First-principles data

monoclinic Sr2CdO2I2 (C2/m)
functional: MACE-MPA-0 (machine-learned potential)
average volume per atom: 26.9 A^3/atom

orthorhombic LaY4 (Cmmm)
functional: DFT-HSE06
average volume per atom: 34.7 A^3/atom